First-principles data

monoclinic GaInO3 (Cm, no. 8), -3% uniaxial strain along [010] by PBEsol -> average electron effective mass 0.18 m0